Crystal  Symmetry  System  Functional  E$_{form}$ (mid-gap Fermi level, growth conditions favoring the defect) [eV]
wurtzite indium(III) phosphide  -  substitutional Ni impurity at the In site  the study of a defect (r2SCAN, against HSE06's band edges)  1.89
beta-InSe  P63/mmc  Pd on In's site  the study of a defect (r2SCAN+rVV10, against HSE06's band edges)  2.16